| Formula | Space group | System | Method | Remark | Specific surface energy [J/m^2] |
|---|---|---|---|---|---|
| AuAsTe(0 0 1) slab | P$\bar{1}$ | 12.1 Å film | HSE06 hybrid DFT | doubtful: it includes the strain energy of another functional's geometry | 0.2 |